DFT-LDA gives HgZnS2 (space group Cm) an enthalpy of formation of -0.61 eV per atom.